crystal & case & functional & remark & formation energy at +2% (001) biaxial strain relative to the unstrained crystal, q = 0 [meV] \\
\hline
α-quartz SiO$_{2}$ & F$_{\mathrm{O}}$-Mg$_{\mathrm{Si}}$ complex, in its lowest form at each charge & HSE & the supercell may bias an open shell's anisotropy; it may have changed its form; not checked against measurements & -197 \\